amorphous In-Ga-Zn oxide (In:Ga:Zn = 1:2:1), O atom (neighbours Ga at 1.85 Å (which has 5 O), Ga at 1.86 Å (4 O), Zn at 1.90 Å (4 O)), defect-free, quenched sample 4, 1 eV broadening, energy scale calibrated to ZnO's measured peak | r2SCAN with a full core hole (remark: such values missed their lab check; a learned potential made the glass) | onset energy of the oxygen K-edge NEXAFS spectrum at the 0.25 Mb level: 532.78 eV | centre of gravity of the oxygen K-edge X-ray absorption spectrum over 528–548 eV: 539.11 eV | O K-edge NEXAFS peak position (1st of 2): 535.2 eV | O K-edge absorption peak energy (2nd of 2 peaks): 540.5 eV
amorphous form of InGaZnO4, O atom (neighbours Ga at 1.82 Å (which has 4 O), Zn at 2.02 Å (5 O), In at 2.10 Å (6 O)), defect-free, quenched sample 5, 1 eV broadening, energy scale calibrated to ZnO's measured peak | r2SCAN with a full core hole (remark: such values missed their lab check; a learned potential made the glass) | onset energy of the oxygen K-edge NEXAFS spectrum at the 0.25 Mb level: 531.76 eV | centre of gravity of the oxygen K-edge X-ray absorption spectrum over 528–548 eV: 538.51 eV | O K-edge NEXAFS peak position (1st of 3): 533.6 eV | O K-edge absorption peak energy (2nd of 3 peaks): 539.0 eV | O K-edge XANES peak position (peak 3 of 3): 543.0 eV
amorphous In-Ga-Zn oxide (In:Ga:Zn = 3:1:2), O atom (neighbours Zn at 1.97 Å (which has 4 O), Zn at 1.99 Å (5 O), Zn at 2.00 Å (4 O), Ga at 2.04 Å (5 O)), defect-free, quenched sample 2, 1 eV broadening, energy scale calibrated to ZnO's measured peak | r2SCAN with half a core hole (remark: such values missed their lab check; a learned potential made the glass) | onset energy of the oxygen K-edge NEXAFS spectrum at the 0.25 Mb level: 532.12 eV | centre of gravity of the oxygen K-edge X-ray absorption spectrum over 528–548 eV: 539.19 eV | O K-edge NEXAFS peak position (1st of 4): 534.6 eV | O K-edge absorption peak energy (2nd of 4 peaks): 536.8 eV | O K-edge XANES peak position (peak 3 of 4): 539.8 eV | O K-edge XAS peak position (4th of 4 peaks): 546.2 eV
amorphous form of In2O3, O atom (of a hydroxyl; neighbours In at 2.23 Å (which has 6 O), In at 2.32 Å (6 O), In at 2.33 Å (6 O); H at 0.970 Å; 0.97 Å from the defect) at interstitial H (charge +1; as a hydroxyl; nearest metals In at 2.5 Å, In at 2.6 Å, In at 2.7 Å, In at 2.8 Å and In at 3.0 Å), 1 eV broadening, energy scale calibrated to ZnO's measured peak | r2SCAN with a full core hole (remark: such values missed their lab check; a learned potential made the glass) | onset energy of the oxygen K-edge NEXAFS spectrum at the 0.25 Mb level: 533.37 eV | centre of gravity of the oxygen K-edge X-ray absorption spectrum over 528–548 eV: 538.92 eV | O K-edge NEXAFS peak position (1st of 3): 535.4 eV | O K-edge absorption peak energy (2nd of 3 peaks): 540.3 eV | O K-edge XANES peak position (peak 3 of 3): 544.9 eV